Formula	Symmetry	System	Theory	Remark	Total moment difference (final − initial) [Bohr magnetons]
trigonal Mg6Ir2Pd	P-3m1	neutral Mg-site vacancy (VMg), under Mg-rich growth conditions, lattice site 2d (1/3, 2/3, 0.43)	r2SCAN	ends as Pd on Mg's site, 4.5 Å from a vacancy of Pd	0.0
orthorhombic Fe13Ga3	Amm2	neutral Ga-site vacancy (VGa), 2b site (0.5, 0, 0.53), under Ga-rich conditions	r2SCAN	ends as Fe on Ga's site beside a vacancy of Fe	0.4